DFT results

kotulskite (PdTe) (P6₃/mmc), Hf(Pd), sublattice concentration 1/16; HSE06; N(E) within ~0.4 eV of E_F: 0.445 states/eV per atom
ZrI₂Cl (Amm2); r²SCAN+D3(BJ); lattice parameter along the a axis: 6.424 Å; unit-cell edge length b: 12.33 Å; unit cell dimension c: 7.318 Å
HgTl₂GeTe₄ (100) (I4̄2m), 12.5 Å slab; LDA (remark: doubtful: it includes the strain energy of another functional's geometry); γ_surf: 0.3 J/m^2
Fe₄Mo (110) (I4/m), 9.0 Å slab; PBEsol; N(E) within ~0.2 eV of E_F: 0.900 states/eV per atom; electron spin polarization in an energy window around E_F: -13.62 %; maximum site-projected spin moment: 2.568 Bohr magnetons
CdSr₂Sb₂ (100) (Cmc2₁), 9.5 Å slab; HISS; VBM depth below vacuum: 4.2 eV
NiTiSi₂, film, in (100) orientation,, film thickness ~11 Å, plane indexed on the ordered lattice, Ta replacing the outermost Ti atoms; rev-vdW-DF2; WF: 4.8 eV
TaGaO₄ (010) (Pna2₁), 4.6 Å slab; PET-MAD-S 1.6 (machine-learned potential); γ_surf: 1.8 J/m^2
Zn₂CdSSe₂ (I4̄m2), neutral V(Se), 30-site supercell, all Δμ = 0 relative to the elemental phases; r²SCAN+D3(BJ) (remark: doubtful: it includes the strain energy of another functional's geometry); formation energy E_f: 3.0 eV
CrAgTe₂ (R3̄m); r²SCAN+SOC; magnetic moment: 0.8 Bohr magnetons per atom
AlHf₃N (Cmcm), Ru(Hf) (15-fold site), sublattice concentration 1/18; HSE06; N(E) within ~0.4 eV of E_F: 0.365 states/eV per atom
TiNb2Mo5 (I4/mmm), Cr substituting for Mo (next to 2 Mo, 4 Nb and 2 Ti), 20% Cr; vdW-DF3-opt1; N(E) within ~0.4 eV of E_F: 0.908 states/eV per atom
BiSnAu₂, film, in (001) orientation,, approximately 8 Å in thickness, {10-10}-oriented in the parent hexagonal frame, antimony in place of the outermost bismuth; TASK; N(E) within ~0.2 eV of E_F: 0.338 states/eV per atom
wolframite-type NbInO₄, Ag(In), 12.5% Ag doping; HSE06 (remark: doubtful: the cells may differ in a second way, such as a distortion that only some of them made, so their differences needn't come from the stated change); calculated largest spacing between adjacent energy levels near the Fermi level: 2.571 eV; calculated occupied-unoccupied gap: 1.931 eV
CdZn4SSe4 (I-4m2); LDA; calculated E_gap: 0.8 eV
Pt₂Sn₄Ta₂PSe₁₅ (Cm), close dopant pair; rVV10 (remark: doubtful: the reference from which the result counts may be unsound); energy of the pair relative to the two isolated defects: -0.217 eV
ordered Ta₀.₅Nb₀.₅Ru₂Co (Pmm2), neutral V(Ru) (site 3 of 4), 32 atoms per supercell; r2SCAN; mean radial shift ⟨Δr⟩ of the defect's first neighbours (negative if inward): -0.024 Å; maximum change in position of a host atom: 0.087 Å